zinc-blende GaAs (F-43m), Si on Ga's site next to a vacancy of As, charge 0, atom: As with 1 Si at 2.46 Å and 3 Ga at 2.46 to 2.47 Å, 2.5 Å from the defect | r2SCAN ΔSCF (remark: such values missed their lab check; one k-point can split like atoms by about 0.3 eV) | EB(As 3d) − EB(As 3d, perfect crystal) 0.02 eV | As 3d BE shift due to initial-state effects, relative to the perfect lattice 0.06 eV | ΔEB(As 3d) due to final-state effects (vs. the pristine host) -0.04 eV